- stannite Cu2FeS4Sn(100), film thickness 8.1 Å: PBEsol+SOC (remark: not the ground state) density of electronic states g(E) within roughly 0.2 eV on either side of the Fermi level 0.585 states/eV per atom, maximum spin magnetic moment on a single atom 2.993 μB, largest absolute orbital contribution to an atom's magnetic moment 0.084 μB
- ruthenium hydride RuH in Fm-3m: PBEsol+SOC density of electronic states g(E) within roughly 0.2 eV on either side of the Fermi level 0.573 states/eV per atom, Fermi-surface average of vF 5.955 10⁵ m/s
- TiPd3 in I4/mmm, (100) surface, 9.7 Å film: LDA density of electronic states g(E) within roughly 0.2 eV on either side of the Fermi level 0.640 states/eV per atom
- Ba3Au4Cu2 intermetallic in C2/m: PBEsol density of electronic states g(E) within roughly 0.2 eV on either side of the Fermi level 0.399 states/eV per atom, Hill shear modulus 20.94 GPa, modulus of elasticity (Hill average) 55.52 GPa, polycrystalline Poisson's ratio ν (Hill average) 0.326, polycrystalline longitudinal elastic wave velocity vl 2.933 km s⁻¹, transverse wave speed cT in a polycrystalline solid 1.491 km s⁻¹
- CoPt3 intermetallic in R-3m, (11-20)-oriented surface, film thickness 5.4 Å: HSE12s density of electronic states g(E) within roughly 0.2 eV on either side of the Fermi level 0.350 states/eV per atom, degree of spin polarisation around EF -48.80 %, maximum spin magnetic moment on a single atom 2.616 μB
- AsNiSb(010) in Pmn21, film thickness 9.8 Å: LDA density of electronic states g(E) within roughly 0.2 eV on either side of the Fermi level 0.319 states/eV per atom
- PdAg2 intermetallic in Pnma, (001)-oriented surface, film thickness 9.1 Å: HISS density of electronic states g(E) within roughly 0.2 eV on either side of the Fermi level 0.209 states/eV per atom
- Hf5Ru4In intermetallic in P4/mmm: MS-PBEl density of electronic states g(E) within roughly 0.2 eV on either side of the Fermi level 0.389 states/eV per atom